DFT results

La3Y2LuSb3As3 (No. 8) by MACE-MPA-0 (machine-learned potential) (remark: without LO-TO splitting) => highest-frequency Γ mode without LO–TO splitting 167 cm⁻¹
NiTe (No. 166) by DFT (LDA) (remark: without LO-TO splitting) => highest-frequency Γ mode without LO–TO splitting 255 cm⁻¹